DFT results

- TmCd3 (Pm-3m): PBEsol+SOC magnetic moment per atom 0.27 Bohr magnetons per atom